Calculated properties

We ran PBEsol on the (110) face of cubic cadmium(II) oxide (CdO) (F-43m) (9.0 Å slab) and found that its electron affinity is 5.2 eV. We ran LDA on a sheet of SnPt2Se6 (C2/m) (2 layers) and found that its electron affinity is 4.9 eV. When the (101) face of tetragonal lanthanum oxychloride (14.2 Å slab) is calculated with PBE+D3, the electron affinity is 2.2 eV. We ran PBE on the (100) face of tetragonal Al3As2Bi (I-4m2) (4.2 Å slab) and found that its electron affinity is 3.6 eV. When the (010) face of monoclinic zirconium dioxide (10.5 Å slab) is calculated with optB88-vdW, the electron affinity is 2.2 eV. When ZrO2 (phase not stated) is measured, the electron affinity is 2.5 eV. When a 2D sheet of Ge3Bi3Sb2AsSe12 is calculated with r²SCAN+rVV10 (remark: doubtful), the electron affinity is 4.8 eV. We ran HSE06@PBE on the (001) face of huanzalaite (magnesium tungsten oxide) (4.9 Å slab) and found that its electron affinity is 2.6 eV. When a film with its surfaces parallel to the (001) planes of scandium mononitride (ScN) (about 14 Å thick, with aluminum in place of the outermost scandium) is calculated with PBE, the electron affinity is 5.1 eV.